* Na2CdCl4 (Pbam), (010) surface, 11.8 Å film: HSE06@PBE ionization potential 8.0 eV
* AgBi2S3Br(010) surface (P2_1/m), 10.0 Å thick layer: HSE06@PBE ionization potential 6.0 eV
* corundum-type In2O3(0001) surface (R-3c), 7.3 Å thick layer: PBEsol ionization potential 6.8 eV [experimental value: In2O3 (Ia-3): ionisation energy 8.15 eV]
* GeC (P63/mmc), sheet, 1 layer: rev-vdW-DF2 ionization potential 5.0 eV
* Li2FCl(11-20) surface (P3m1), 10.7 Å thick layer: r2SCAN ionization potential 7.6 eV
* BiSbTe3 (R3m), atomically thin sheet, thickness of 3 layers: PBEsol+D3(BJ) (remark: doubtful) ionization potential 4.7 eV
* Bi5SbSeTe8 (Cm), atomically thin sheet, thickness of 2 layers: rev-vdW-DF2 ionization potential 5.0 eV
* tetragonal TlSe(101) surface, 5.4 Å thick layer: PBE0@PBE ionization potential 6.2 eV
* Bi4S3Te3 (C2/m), atomically thin sheet, number of layers: 1: LDA ionization potential 5.7 eV
* InGaAlP3(010) surface (Cm), 5.9 Å thick layer: HSE06@PBE ionization potential 5.9 eV
* Pb3SeTe2(10-10) surface (P-3m1), 15.5 Å thick layer: HSEsol ionization potential 4.9 eV
* SnBiSbSe4, sheet: HSE06 (remark: doubtful) ionization potential 5.7 eV